[a mean-field microkinetic model on rev-vdW-DF2 (worse than guessing on published processes)] thermal ALD of Ru on Ru(10-15) from Ru(chd)(CO)3, then HCOOH, doses: 10 Pa for 2 s then 100 Pa for 10 s, with 5 s purges, chd: 1,3-cyclohexadiene (remark: this model missed its lab check; every site acts as a step edge in the model; the precursor already loosens a ligand as it lands; the model has no sink for the precursor's carbon, so any that stays limits growth; by-products leave only because the model's crowding weakens their binding; unlimited, CVD-like growth from an endless supply of gas, with solid C favoured): net areal density of Ru atoms added per cycle at 300 °C = 9900 atoms/nm², net areal density of Ru atoms added per cycle at 400 °C = 4800 atoms/nm²
[a mean-field microkinetic model on optB88-vdW//rev-vdW-DF2 (worse than guessing on published processes)] thermal ALD of RuSi on Ru/Si-terminated CsCl-type RuSi(110) from RuCp2, then SiCl4, then H2, doses: 10 Pa for 2 s then 100 Pa for 10 s then 100 Pa for 10 s, with 5 s purges (remark: this model missed its lab check; growth from the precursor alone may be false; the model has no sink for the precursor's carbon, so any that stays limits growth; self-limited growth): net areal density of Ru atoms added per cycle at 400 °C = 1.2 atoms/nm², net areal density of Si atoms added per cycle at 400 °C = 1.3 atoms/nm²